Relaxed structures from a DFT study of interstitial H at the Ga core of the perfect 60° dislocation in GaAs (F-43m)

They can include metastable forms and reference structures, such as a clean host or a free molecule. Learned potentials proposed many of the starting structures, and made any amorphous part.

The defect in the perfect supercell (As288Ga288H, net moment 1 μB), relaxed in r2SCAN:
577
Lattice="20.8284 -19.6372 0 20.8284 19.6372 0 0 0 16.0337" pbc="T T T"
As 20.83 -17.178 0.001
As 23.144 -13.908 -0.001
Ga 25.457 -13.092 -0.002
As 11.569 -10.623 0
As 25.457 -10.637 -0.001
Ga 13.885 -9.81 -0.001
Ga 20.832 -9.812 -0.001
Ga 27.77 -9.822 -0.001
As 13.885 -7.357 0
As 20.831 -7.359 -0.001
As 27.77 -7.367 -0.001
Ga 30.085 -6.552 -0.001
Ga 9.254 -6.541 0
Ga 16.2 -6.542 0
Ga 23.146 -6.544 0
As 9.254 -4.087 0
As 16.201 -4.089 0
As 23.147 -4.09 0
As 30.09 -4.094 0
Ga 4.625 -3.274 0
Ga 11.569 -3.271 0
Ga 18.516 -3.273 0
Ga 25.461 -3.272 0
As 4.625 -0.819 0
As 11.57 -0.818 0
As 18.516 -0.82 0
As 25.461 -0.818 0
As 32.405 -0.823 0.004
As 39.335 -0.824 0.001
Ga 6.939 -0.001 0
Ga 13.885 -0.003 0
Ga 20.831 -0.004 0
Ga 27.775 0.001 0
As 20.831 2.45 0
As 6.94 2.453 0
As 13.885 2.45 0
As 27.774 2.456 0
Ga 9.255 3.268 -0.001
Ga 16.2 3.266 0
Ga 23.145 3.27 0
As 9.254 5.721 0
As 16.201 5.718 -0.001
As 23.144 5.725 0
As 30.086 5.732 -0.001
Ga 11.569 6.534 -0.001
Ga 18.517 6.532 -0.001
Ga 25.458 6.545 0
As 11.568 8.985 -0.001
As 25.457 9 0
Ga 20.828 9.811 -0.001
Ga 27.77 9.82 0
As 20.828 12.266 -0.001
As 27.769 12.275 0
Ga 23.141 13.089 0
As 23.14 15.544 -0.001
Ga 18.51 16.349 0.008
Ga 20.824 19.637 -0.001
Ga 19.706 -16.308 2.004
As 19.691 -13.866 2.004
As 26.607 -13.917 2.004
Ga 15.043 -13.078 2.004
Ga 22.003 -13.068 2.004
As 28.915 -10.656 2.004
As 15.043 -10.625 2.004
As 21.995 -10.619 2.004
Ga 10.411 -9.808 2.004
Ga 17.358 -9.811 2.004
Ga 24.308 -9.81 2.004
As 10.412 -7.356 2.004
As 17.358 -7.358 2.004
As 24.305 -7.357 2.004
As 31.214 -7.406 2.004
Ga 33.525 -6.616 2.004
Ga 12.727 -6.541 2.004
Ga 19.673 -6.543 2.004
Ga 26.619 -6.543 2.004
As 33.511 -4.18 2.004
As 5.783 -4.091 2.004
As 12.727 -4.088 2.004
As 19.674 -4.09 2.004
As 26.62 -4.089 2.004
Ga 35.871 -3.616 2.005
Ga 8.097 -3.271 2.004
Ga 15.043 -3.272 2.004
Ga 21.989 -3.273 2.004
Ga 28.934 -3.272 2.004
H 35.87 -1.955 2.006
As 1.152 -0.82 2.004
As 8.097 -0.818 2.004
As 15.043 -0.819 2.004
As 21.989 -0.82 2.004
As 28.934 -0.816 2.004
As 35.871 -0.233 2.004
Ga 3.467 -0.001 2.004
Ga 10.412 -0.002 2.004
Ga 17.358 -0.003 2.004
Ga 24.303 -0.001 2.004
Ga 31.247 0.007 2.004
Ga 38.267 0.102 2.004
As 17.358 2.45 2.004
As 3.467 2.452 2.004
As 10.412 2.451 2.004
As 24.302 2.454 2.004
As 31.245 2.462 2.004
As 38.229 2.538 2.004
Ga 5.781 3.268 2.004
Ga 12.727 3.266 2.004
Ga 19.673 3.265 2.004
Ga 26.616 3.274 2.004
Ga 33.553 3.297 2.004
As 12.727 5.719 2.004
As 19.674 5.718 2.004
As 26.615 5.728 2.004
As 33.553 5.749 2.004
Ga 8.092 6.531 2.004
Ga 15.043 6.534 2.004
Ga 21.987 6.541 2.004
Ga 28.929 6.549 2.004
As 15.043 8.986 2.004
As 21.986 8.996 2.004
As 28.928 9.004 2.004
Ga 10.398 9.785 2.004
Ga 17.36 9.796 2.004
Ga 24.299 9.817 2.004
As 17.359 12.247 2.004
As 24.298 12.272 2.004
Ga 19.669 13.076 2.004
Ga 26.612 13.092 2.004
As 19.673 15.533 2.004
Ga 21.985 16.362 2.004
As 20.83 -17.178 4.007
Ga 23.144 -16.364 4.011
As 16.202 -13.888 4.011
As 23.144 -13.908 4.009
Ga 18.518 -13.076 4.01
Ga 25.457 -13.092 4.01
As 11.569 -10.623 4.009
As 18.516 -10.624 4.01
As 25.457 -10.637 4.009
Ga 13.885 -9.81 4.009
Ga 20.832 -9.812 4.009
Ga 27.771 -9.822 4.01
As 13.885 -7.357 4.009
As 20.831 -7.359 4.009
As 27.77 -7.367 4.01
Ga 30.085 -6.552 4.009
Ga 9.254 -6.541 4.008
Ga 16.2 -6.542 4.009
Ga 23.146 -6.544 4.009
As 37.051 -4.18 4.049
As 9.254 -4.088 4.008
As 16.201 -4.089 4.008
As 23.147 -4.09 4.008
As 30.09 -4.094 4.008
Ga 4.625 -3.274 4.008
Ga 11.569 -3.271 4.008
Ga 18.516 -3.273 4.008
Ga 25.461 -3.272 4.008
Ga 32.41 -3.288 4.01
As 4.625 -0.819 4.008
As 11.57 -0.818 4.008
As 18.516 -0.82 4.008
As 25.461 -0.818 4.008
As 32.405 -0.823 4.004
As 39.335 -0.824 4.007
Ga 6.939 -0.001 4.008
Ga 13.885 -0.003 4.008
Ga 20.831 -0.004 4.008
Ga 27.775 0.001 4.008
As 20.831 2.45 4.008
As 6.94 2.453 4.008
As 13.885 2.45 4.009
As 27.774 2.456 4.008
As 34.692 2.538 4.046
Ga 9.255 3.268 4.009
Ga 16.2 3.266 4.008
Ga 23.145 3.27 4.008
Ga 30.087 3.277 4.011
Ga 37.03 3.296 4.012
As 9.254 5.72 4.009
As 16.201 5.718 4.009
As 23.144 5.725 4.008
As 30.086 5.732 4.009
Ga 11.569 6.534 4.01
Ga 18.517 6.533 4.009
Ga 25.458 6.545 4.008
Ga 32.396 6.562 4.01
As 11.568 8.985 4.009
As 18.517 8.984 4.011
As 25.457 9 4.008
Ga 13.884 9.796 4.011
Ga 20.828 9.811 4.009
Ga 27.77 9.82 4.008
As 13.885 12.247 4.011
As 20.828 12.266 4.01
As 27.769 12.275 4.008
Ga 16.216 13.021 4.036
Ga 23.141 13.089 4.008
As 23.14 15.544 4.009
Ga 18.51 16.349 4
Ga 20.824 19.637 4.008
Ga 34.673 0.103 4.08
Ga 19.672 -16.361 6.011
As 19.671 -13.906 6.013
As 26.614 -13.911 6.013
Ga 15.042 -13.075 6.017
Ga 21.986 -13.089 6.013
As 15.043 -10.623 6.015
As 21.986 -10.635 6.013
As 28.928 -10.641 6.013
Ga 10.411 -9.809 6.014
Ga 17.358 -9.809 6.014
Ga 24.3 -9.819 6.013
As 10.412 -7.356 6.013
As 17.358 -7.357 6.014
As 24.301 -7.364 6.013
As 31.242 -7.371 6.013
Ga 33.558 -6.561 6.012
Ga 12.727 -6.541 6.013
Ga 19.673 -6.543 6.013
Ga 26.614 -6.547 6.013
As 5.783 -4.091 6.013
As 12.727 -4.088 6.013
As 19.674 -4.09 6.013
As 26.617 -4.092 6.013
As 33.556 -4.104 6.016
Ga 8.096 -3.27 6.012
Ga 15.043 -3.272 6.013
Ga 21.989 -3.274 6.012
Ga 28.931 -3.274 6.011
Ga 35.866 -3.288 6.006
As 1.154 -0.818 6.012
As 8.097 -0.817 6.012
As 15.043 -0.819 6.013
As 21.989 -0.821 6.012
As 28.931 -0.818 6.012
As 35.873 -0.824 6.007
Ga 3.469 0 6.012
Ga 10.412 -0.001 6.013
Ga 17.358 -0.004 6.013
Ga 24.303 -0.001 6.012
Ga 31.245 0 6.011
Ga 38.184 0.006 6.011
As 17.358 2.449 6.013
As 3.472 2.455 6.014
As 10.413 2.452 6.013
As 24.302 2.453 6.012
As 31.243 2.46 6.016
As 38.184 2.461 6.012
Ga 5.785 3.272 6.013
Ga 12.728 3.266 6.013
Ga 19.673 3.265 6.013
Ga 26.615 3.273 6.012
Ga 33.539 3.33 6.041
As 12.728 5.719 6.014
As 19.674 5.718 6.013
As 26.615 5.728 6.013
As 33.546 5.772 6.029
Ga 8.1 6.542 6.013
Ga 15.043 6.533 6.015
Ga 21.986 6.541 6.013
Ga 28.928 6.549 6.013
As 15.045 8.984 6.016
As 21.987 8.996 6.013
As 28.927 9.004 6.013
Ga 10.414 9.811 6.012
Ga 17.366 9.784 6.026
Ga 24.299 9.817 6.012
As 17.372 12.229 6.037
As 24.298 12.272 6.013
Ga 19.672 13.084 6.015
Ga 26.612 13.092 6.012
As 19.668 15.543 6.011
Ga 21.982 16.363 6.013
Ga 20.826 -19.636 8.017
As 20.826 -17.181 8.016
Ga 23.141 -16.364 8.017
As 16.198 -13.904 8.017
As 23.142 -13.909 8.017
Ga 18.513 -13.088 8.017
Ga 25.456 -13.092 8.017
As 11.565 -10.616 8.023
As 18.514 -10.633 8.017
As 25.457 -10.637 8.017
Ga 13.883 -9.809 8.019
Ga 20.828 -9.817 8.017
Ga 27.771 -9.821 8.017
As 13.885 -7.356 8.018
As 20.829 -7.363 8.017
As 27.772 -7.366 8.017
Ga 9.253 -6.537 8.015
Ga 16.2 -6.542 8.018
Ga 23.144 -6.546 8.017
Ga 30.087 -6.549 8.017
As 9.254 -4.085 8.016
As 16.2 -4.089 8.017
As 23.145 -4.093 8.017
As 30.087 -4.094 8.017
As 37.027 -4.095 8.015
Ga 4.626 -3.272 8.017
Ga 11.569 -3.271 8.017
Ga 18.516 -3.274 8.017
Ga 25.459 -3.274 8.017
Ga 32.4 -3.275 8.018
As 4.626 -0.818 8.017
As 11.57 -0.818 8.017
As 18.516 -0.821 8.017
As 25.46 -0.82 8.017
As 32.402 -0.819 8.016
As 39.34 -0.817 8.015
Ga 6.94 0.001 8.017
Ga 13.885 -0.003 8.017
Ga 20.831 -0.005 8.016
Ga 27.773 0 8.017
Ga 34.715 0.001 8.014
As 20.832 2.447 8.015
As 6.942 2.454 8.018
As 13.886 2.45 8.017
As 27.77 2.455 8.018
As 34.711 2.46 8.016
Ga 9.257 3.271 8.017
Ga 16.201 3.265 8.018
Ga 23.144 3.269 8.016
Ga 30.083 3.275 8.018
Ga 37.025 3.278 8.017
As 9.257 5.725 8.017
As 16.202 5.718 8.018
As 23.144 5.724 8.016
As 30.084 5.731 8.019
Ga 11.572 6.541 8.017
Ga 18.519 6.528 8.022
Ga 25.457 6.545 8.016
Ga 32.39 6.572 8.03
As 11.572 8.995 8.017
As 18.522 8.978 8.027
As 25.457 9 8.016
Ga 13.888 9.81 8.017
Ga 20.831 9.813 8.018
Ga 27.77 9.821 8.017
As 13.887 12.265 8.018
As 20.83 12.269 8.019
As 27.769 12.275 8.016
Ga 16.201 13.083 8.018
Ga 23.143 13.09 8.018
As 23.14 15.545 8.017
Ga 18.512 16.364 8.015
Ga 19.669 -16.362 10.021
As 19.67 -13.907 10.021
As 26.613 -13.91 10.021
Ga 15.04 -13.086 10.021
Ga 21.985 -13.091 10.021
As 15.041 -10.631 10.021
As 21.986 -10.636 10.021
As 28.929 -10.639 10.021
Ga 10.405 -9.797 10.021
Ga 17.356 -9.816 10.021
Ga 24.3 -9.819 10.021
As 17.357 -7.361 10.021
As 24.301 -7.365 10.021
As 31.244 -7.368 10.021
As 10.409 -7.348 10.021
Ga 33.558 -6.551 10.021
Ga 12.726 -6.539 10.021
Ga 19.672 -6.545 10.021
Ga 26.615 -6.547 10.021
As 5.783 -4.09 10.021
As 12.727 -4.086 10.021
As 19.673 -4.092 10.021
As 26.616 -4.093 10.021
As 33.559 -4.095 10.021
Ga 8.097 -3.27 10.021
Ga 15.043 -3.272 10.021
Ga 21.988 -3.275 10.021
Ga 28.93 -3.274 10.021
Ga 35.872 -3.275 10.021
As 1.154 -0.818 10.021
As 8.098 -0.816 10.021
As 15.043 -0.819 10.021
As 21.988 -0.822 10.021
As 28.931 -0.819 10.021
As 35.871 -0.817 10.021
Ga 3.469 0 10.021
Ga 10.413 0 10.021
Ga 17.358 -0.004 10.021
Ga 24.302 -0.002 10.021
Ga 31.245 0.002 10.021
Ga 38.184 0.003 10.021
As 17.359 2.448 10.021
As 3.47 2.455 10.021
As 10.414 2.453 10.021
As 24.3 2.452 10.021
As 31.243 2.457 10.021
As 38.183 2.458 10.021
Ga 5.784 3.273 10.021
Ga 12.729 3.269 10.021
Ga 19.676 3.259 10.021
Ga 26.612 3.273 10.021
Ga 33.557 3.276 10.021
As 12.729 5.723 10.021
As 19.679 5.71 10.021
As 26.612 5.728 10.021
As 33.554 5.734 10.021
Ga 8.1 6.544 10.021
Ga 15.045 6.538 10.021
Ga 21.988 6.54 10.021
Ga 28.925 6.549 10.021
As 15.045 8.992 10.021
As 21.989 8.996 10.021
As 28.926 9.004 10.021
Ga 10.415 9.815 10.021
Ga 17.359 9.809 10.021
Ga 24.301 9.817 10.021
As 17.358 12.266 10.021
As 24.301 12.272 10.021
Ga 19.671 13.089 10.021
Ga 26.613 13.093 10.021
As 19.668 15.545 10.021
Ga 21.983 16.364 10.021
Ga 20.826 -19.636 12.025
As 20.826 -17.181 12.025
Ga 23.141 -16.364 12.025
As 16.198 -13.904 12.025
As 23.142 -13.909 12.025
Ga 18.513 -13.088 12.025
Ga 25.456 -13.092 12.025
As 11.565 -10.616 12.018
As 18.514 -10.633 12.025
As 25.457 -10.637 12.025
Ga 13.883 -9.809 12.023
Ga 20.828 -9.817 12.025
Ga 27.771 -9.821 12.025
As 13.885 -7.356 12.024
As 20.829 -7.363 12.025
As 27.772 -7.366 12.025
Ga 9.253 -6.537 12.027
Ga 16.2 -6.542 12.024
Ga 23.144 -6.546 12.025
Ga 30.087 -6.549 12.025
As 9.254 -4.085 12.026
As 16.2 -4.089 12.025
As 23.145 -4.092 12.025
As 30.087 -4.094 12.025
As 37.027 -4.095 12.027
Ga 4.626 -3.272 12.025
Ga 11.569 -3.271 12.025
Ga 18.516 -3.274 12.025
Ga 25.459 -3.274 12.025
Ga 32.4 -3.275 12.023
As 4.626 -0.818 12.025
As 11.57 -0.818 12.025
As 18.516 -0.821 12.025
As 25.46 -0.82 12.025
As 32.402 -0.819 12.026
As 39.34 -0.817 12.027
Ga 6.94 0.001 12.025
Ga 13.885 -0.003 12.025
Ga 20.832 -0.005 12.026
Ga 27.773 0 12.025
Ga 34.715 0.001 12.027
As 20.832 2.447 12.027
As 6.942 2.454 12.024
As 13.886 2.45 12.025
As 27.77 2.455 12.024
As 34.711 2.461 12.025
Ga 9.257 3.271 12.025
Ga 16.201 3.265 12.024
Ga 23.144 3.269 12.026
Ga 30.083 3.275 12.024
Ga 37.025 3.278 12.025
As 9.257 5.725 12.025
As 16.202 5.718 12.024
As 23.145 5.724 12.026
As 30.084 5.731 12.023
Ga 11.572 6.541 12.025
Ga 18.519 6.528 12.02
Ga 25.457 6.545 12.026
Ga 32.39 6.572 12.012
As 11.572 8.995 12.025
As 18.522 8.979 12.015
As 25.457 9 12.026
Ga 13.888 9.81 12.025
Ga 20.831 9.813 12.024
Ga 27.77 9.821 12.025
As 13.887 12.265 12.024
As 20.83 12.269 12.024
As 27.77 12.275 12.026
Ga 16.201 13.084 12.024
Ga 23.143 13.09 12.024
As 23.14 15.545 12.025
Ga 18.512 16.364 12.027
Ga 19.672 -16.361 14.031
As 19.671 -13.906 14.029
As 26.614 -13.911 14.028
Ga 15.042 -13.075 14.025
Ga 21.986 -13.089 14.029
As 15.043 -10.623 14.027
As 21.986 -10.635 14.029
As 28.928 -10.641 14.029
Ga 10.411 -9.809 14.028
Ga 17.358 -9.809 14.028
Ga 24.3 -9.819 14.029
As 10.412 -7.356 14.029
As 17.358 -7.357 14.028
As 24.301 -7.364 14.029
As 31.242 -7.371 14.029
Ga 33.558 -6.561 14.03
Ga 12.727 -6.541 14.029
Ga 19.673 -6.543 14.029
Ga 26.614 -6.547 14.029
As 5.783 -4.091 14.029
As 12.727 -4.088 14.029
As 19.674 -4.09 14.029
As 26.617 -4.092 14.029
As 33.556 -4.104 14.026
Ga 8.096 -3.27 14.03
Ga 15.043 -3.272 14.029
Ga 21.989 -3.274 14.03
Ga 28.931 -3.274 14.03
Ga 35.866 -3.287 14.036
As 1.154 -0.818 14.03
As 8.097 -0.817 14.03
As 15.043 -0.819 14.029
As 21.989 -0.821 14.03
As 28.931 -0.818 14.03
As 35.873 -0.823 14.035
Ga 3.469 0 14.03
Ga 10.412 -0.001 14.029
Ga 17.358 -0.004 14.029
Ga 24.303 -0.001 14.03
Ga 31.245 0 14.031
Ga 38.184 0.006 14.031
As 17.358 2.449 14.029
As 3.472 2.455 14.028
As 10.413 2.452 14.029
As 24.302 2.453 14.03
As 31.243 2.46 14.026
As 38.184 2.461 14.03
Ga 5.785 3.272 14.028
Ga 12.728 3.266 14.029
Ga 19.674 3.265 14.029
Ga 26.615 3.273 14.03
Ga 33.539 3.33 14
As 12.728 5.719 14.028
As 19.674 5.718 14.029
As 26.615 5.728 14.03
As 33.546 5.772 14.013
Ga 8.1 6.542 14.029
Ga 15.043 6.533 14.028
Ga 21.986 6.541 14.029
Ga 28.928 6.549 14.028
As 15.045 8.985 14.026
As 21.987 8.996 14.029
As 28.927 9.004 14.029
Ga 10.414 9.811 14.03
Ga 17.365 9.784 14.017
Ga 24.299 9.817 14.03
As 17.371 12.23 14.006
As 24.298 12.272 14.029
Ga 19.672 13.085 14.028
Ga 26.612 13.092 14.03
As 19.668 15.543 14.031
Ga 21.982 16.363 14.029
Ga 23.144 -16.364 16.031
As 16.202 -13.888 16.03
Ga 18.518 -13.076 16.031
As 18.516 -10.624 16.032
As 37.051 -4.179 15.993
Ga 32.41 -3.288 16.032
Ga 34.673 0.103 15.962
As 34.692 2.538 15.996
Ga 30.087 3.277 16.031
Ga 37.03 3.296 16.03
Ga 32.396 6.562 16.032
As 18.517 8.984 16.031
Ga 13.884 9.796 16.031
As 13.884 12.247 16.031
Ga 16.215 13.021 16.007
